Calculated properties

crystal  symmetry  case  method  remark  result
rhombohedral Sc4Ir2Si (11-20) surface  R-3m, no. 166  11.3 Å thick film  r²SCAN+SOC  -  E_vac − EF 3.61 eV
tetragonal SrAu2ZnGa (100) surface  I-4m2, no. 119  6.4 Å thick film  PET-OMat-S (machine-learned potential)  -  γ_surf 0.69 J m⁻²
orthorhombic Hf4PdCu  Cmmm, no. 65  Fe_Cu defect, 1 out of 6  r2SCAN  -  cell length a 4.517 Å; b-axis length 11.11 Å; c 4.514 Å; doped-site bond distance d_avg, averaged over the 12 nearest neighbours 2.941 Å; relative variation of the volume per atom -0.485 %
CsCaHClF  Pmmm  -  revTPSS  doubtful: the cell and its end members may not have kept one structure  enthalpy of mixing ΔH_mix from the P4/mmm end members CsCaHF2 and CsCaHCl2 47.02 meV atom⁻¹